Formula & Case & Theory & Remark & Result \\
\hline
A-lanthanum sesquioxide & Ge at the La position, spin state with total moment 1 μB for defect charge -2 and 0 μB for defect charge -3 & DD-r²SCAN & one charge is never the lowest (negative U); it has rearranged away from the named sites & ΔQ in the one-dimensional configuration coordinate diagram (-2/-3) 3.61 amu^½ Å; max. atomic displacement, -2/-3 0.20 angstrom \\
amorphous In-Ga oxide (In:Ga = 2:1) & O atom (bonded to 4 In; 3.28 Å from the defect) at an O vacancy (charge +2; the missing O was bonded to 2 In and 1 Ga; nearest metals Ga at 2.0 Å, In at 2.2 Å, In at 2.6 Å, In at 3.0 Å and Ga at 3.4 Å) & r²SCAN & such values missed their lab check; a learned potential made the glass & ¹⁷O quadrupolar coupling constant C_Q 2.13 MHz; asymmetry parameter η of the electric field gradient tensor 0.29 \\
amorphous In-Ga-Zn oxide (In:Ga:Zn = 3:2:1) & O atom (bonded to 1 In and 2 Ga; 2.75 Å from the defect) at an O vacancy holding one H (charge -1; as H on metal; the missing O was bonded to 2 In and 2 Ga; nearest metals Ga at 1.7 Å, Ga at 1.9 Å, In at 2.9 Å, In at 3.4 Å and In at 3.4 Å) & r²SCAN & not checked against measurements; a learned potential made the glass; it may ionize in a larger cell; metals trap two of the electrons, and in HSE06 such forms are almost never as stable as charge +1; includes a lasting rearrangement of the glass; without the cell's charged background, about 0.2 eV higher per unit of positive charge; with the core hole its sign may differ & initial-state O 1s core-level shift (CLS) from the mean O binding energy in the defect-free film 0.28 eV; O 1s binding energy shift in the initial-state approximation, relative to the same atom without the defect 0.14 eV \\
initially bare cubic TaN(100), then modified (added O: 10.4 per nm²) & recoil ejection of O from the surface, kick along the outward normal to the O atom, which has 2 O-Ta bonds to the surface and is outermost, 0.77 nm² cell at 0 K & RPBE on r²SCAN geometries & not checked against measurements & energy to remove a neutral O atom to infinity without relaxation 8.25 eV \\